* magnesite (MgCO3) [R-3c, rhombohedral], at 9 GPa: PW91 theoretical smallest direct gap 5.655 eV
* GaB2N2P [P3m1, trigonal], on the lattice of AlB2N2P: PBEsol theoretical smallest direct gap 1.183 eV